Simulation summary

We ran r²SCAN+rVV10 on a top Zn atom (originally bonded to 3 O) carrying 2 SCH3 (the surface has 2 H on its O atoms) on bare wurtzite ZnO(10-10) (1.34 nm² cell) (remark: a state may be metastable) and found that its Bader charge q of the zinc atom is 1.08 e, its total Bader charge on the ligands is -0.83 e, its displacement of the Zn atom away from the surface is 1.77 Å, its shortest Zn–surface bond length is 2.04 Å and its number of unbroken bonds between the Zn atom and the surface is 2.

When a zinc substitutional on silicon in Hf1 O4 Si1 (I4₁/amd) is calculated with DFT (r2SCAN) (remark: this charge state isn't settled), the Bader charge of the Zn atom in charge state 0 is 1.51 e.